{"formula": "CuPS3", "sg": "P42/mnm", "xc": "r2SCAN+rVV10", "formation energy [eV/atom]": -0.30}